| compound | system | functional | remark | clamped-ion permittivity ε_∞,a | high-frequency dielectric constant along b | high-frequency dielectric constant along c |
|---|---|---|---|---|---|---|
| SrHfO3 perovskite | (111) film at 0% biaxial strain, space group Pnma, pseudocubic axes a ≤ b ≤ c | PBEsol on r²SCAN+rVV10 geometries | this method missed its lab check | 4.42 | 4.44 | 4.44 |
| Be-doped rock-salt MgO (1 Be replacing Mg in 16 formula units) | (001) thin film at a biaxial misfit strain of +1%, Cm symmetry, a ≤ b in pseudocubic notation | PBEsol on r²SCAN+rVV10 geometries | this method missed its lab check | 3.20 | 3.20 | 3.17 |
| anatase TiO2 with 2 Al for Ti and 2 interstitial Li in 8 formula units | lowest arrangement found, stress-free, space group P-4m2, the ideal anatase cell's axes a ≤ b | LDA | the same calculation in PBEsol on the r2SCAN+rVV10 structure missed its lab check | 6.10 | 6.10 | 5.21 |
| Be-doped rock-salt MgO (4 Be replacing Mg in 16 formula units) | one quasi-random atomic arrangement, (001) film strained +1% along both in-plane directions, symmetry P1, pseudo-cubic axes ordered a ≤ b | LDA | the same calculation in PBEsol on the r2SCAN+rVV10 structure missed its lab check | 3.15 | 3.16 | 3.13 |
| Zr-doped rutile TiO2 (3 Zr replacing Ti in 8 formula units) | single stress-free SQS cell, Cm, axes as in undistorted rutile, a ≤ b | LDA | the same calculation in PBEsol on the r2SCAN+rVV10 structure missed its lab check | 6.26 | 6.25 | 7.31 |
| perovskite BaTiO3 with 2 Zr for Ti in 8 formula units | one quasi-random cell, stress-free, space group Cm, pseudocubic axes a ≤ b ≤ c | PBEsol | the same calculation in PBEsol on the r2SCAN+rVV10 structure missed its lab check | 5.63 | 5.63 | 5.31 |
| SrSnO3 perovskite | (111) epilayer with +2% biaxial strain, sp. gr. P21/c, pseudocubic a ≤ b ≤ c | PBEsol on r²SCAN+rVV10 geometries | this method missed its lab check | 4.57 | 4.57 | 4.56 |
| a (001) superlattice of perovskite SrTiO3 and SrZrO3 | 1 and 1 cation planes in turn, stress-free, space group Pc, pseudocubic axes a ≤ b | PBEsol | the same calculation in PBEsol on the r2SCAN+rVV10 structure missed its lab check | 5.09 | 5.09 | 5.26 |